Simulation summary

1. RuAl(110) coating on rhombohedral oxyfluoride-structured YOF(0001): r2SCAN+rVV10 (remark: this method failed a lab check: a work of adhesion's change between two substrates) ideal work of separation (W_sep) 0.480 J/m^2, metal–substrate work of adhesion W_a (not exceeding 2σ_metal) 0.479 J/m^2, Young–Dupré contact angle 145 °